Mo5Ge3 (I4/mcm)
functional: DFT-r2SCAN
relative change in cell parameter a (%) for a relative volume change of 1%: 0.31
percent change in lattice parameter c per 1% change in volume: 0.38